DFT results

| Crystal | Symmetry | Method | Result |
|---|---|---|---|
| B2 ScIr | Pm-3m | r2SCAN meta-GGA | bulk modulus 181 GPa |
| LaYbSn | I4/mmm | r2SCAN meta-GGA | shortest Yb–Sn bond length 3.31 Å; shortest La–Sn bond length 3.33 Å |
| Rb₂Th(SH)₂S₂ | C2/m | r2SCAN+rVV10 | magnitude of e²qQ/h at the Th site 1734 MHz; highest zero-field quadrupole resonance frequency of the Th nuclei 508 MHz; principal EFG component Vzz at the H site 2.24 ×10²¹ V/m²; electric field gradient asymmetry η at the hydrogen nucleus 0.03; magnitude of e²qQ/h at the H site 0.155 MHz; highest zero-field quadrupole resonance frequency of the H nuclei 0.117 MHz |
| C₁₄H₁₂BrNO | P1̄ | r2SCAN+rVV10 | Pugh's ductility index (B/G) 2.42; compressional wave velocity 3.42 km s⁻¹; transverse sound velocity 1.76 km s⁻¹; average speed of sound 1.97 km s⁻¹; Debye temperature TD 276 K; κ_min 0.85 W/mK |
| Y₆AuIn₅ | Cmmm | r2SCAN meta-GGA | density of states at the Fermi level 0.68 per eV per atom |
| Na₂CrMoO₄ | P2/m | HSE06 hybrid DFT | maximum absolute local magnetic moment on Cr (atomic-sphere integration) 2.50 μB; maximum absolute local magnetic moment on Mo (atomic-sphere integration) 1.64 μB |
| La₂Au₃Ga | Imm2 | r2SCAN meta-GGA | theoretical energy band gap 0.0 eV |
| CaLa2Se4 | Cmcm | r2SCAN+rVV10 | energy separation between the two highest valence bands 0.20 eV |